According to PBEsol, orthorhombic CsLa$_2$CuTeS$_3$ (Cmcm, No. 63) (element: Cu) has a lowest PBEsol frequency among zone-center optical phonons and cell-doubling modes of 24 1/cm.